Computed values

Sc2HfZrCo4In2 [Amm2]; DFT-LDA; density of states within about 0.4 eV of the Fermi level 0.979 states/eV per atom; energy of mixing from ScZrCo2In and ScHfCo2In in the Cmmm structure 0.270 meV/atom